[RPBE] the Al adatom on Al/Rh-terminated CsCl-type RhAl(211), ideal cut (remark: not checked against measurements; this ideal face wouldn't be stable in equilibrium): effective formation energy (stoichiometric bulk reference, 300 °C) = 0.20 eV
[DFT (r2SCAN)] vacant Y site on the Y-terminated (010) facet of YSi (structure type CrB), most stable bulk-truncated termination (remark: not checked against measurements; uses lower magnetic states in which it wasn't relaxed; this ideal face wouldn't be stable in equilibrium): effective formation energy (stoichiometric bulk reference, 300 °C) = 0.60 eV
[RPBE] Mo3Al in Pm-3n, vacancy on the Mo sublattice (remark: the same calculation in r2SCAN missed its lab check on diffusion in compounds): E_f,eff (300 °C, stoichiometric composition) = 2.96 eV
[RPBE] RuSi in Pm-3m, Ru on Si's site paired with one Si vacancy (remark: the same calculation in r2SCAN missed its lab check on diffusion in compounds; uses lower magnetic states in which it wasn't relaxed): E_f,eff (300 °C, stoichiometric composition) = 4.72 eV
[DFT (PBEsol)] silicon monovacancy on the mixed osmium–silicon termination of CsCl-type OsSi(110), unreconstructed (remark: not checked against measurements; this ideal face wouldn't be stable in equilibrium): effective formation energy (stoichiometric bulk reference, 300 °C) = 2.66 eV
[DFT (PBEsol)] Cu surface vacancy on C2/m CuAl(20-1) with Al/Cu termination, ideal cut, cell with β = 125° (remark: not checked against measurements; a lower form of the defect may exist; another, rearranged cut of this plane is lower; this ideal face wouldn't be stable in equilibrium): effective formation energy (stoichiometric bulk reference, 300 °C) = 0.22 eV
[DFT (r2SCAN)] RhSi in Pnma, vacancy on the Si sublattice (remark: this method missed its lab check on diffusion in compounds): E_f,eff (300 °C, stoichiometric composition) = 2.16 eV
[RPBE] the Ti adatom on Si/Ti-terminated C49 TiSi2(001), ideal cut (remark: not checked against measurements; its lowest form is Ti on Si's site plus Si adatom; uses lower magnetic states in which it wasn't relaxed; this ideal face wouldn't be stable in equilibrium): effective formation energy (stoichiometric bulk reference, 300 °C) = 1.47 eV